First-principles data

Formula, Space group, Theory, E_form [eV per atom]
HfTi4Se10, P-3m1, rVV10, -1.11
tetragonal BiLi2O4Tl, "I-42m, tetragonal", HSE06, -1.25
tetragonal AuTi2V2, "I4/mmm, tetragonal", GAM, -0.08
trigonal PSe2Y3, "P-3m1, trigonal", PBEsol, -1.86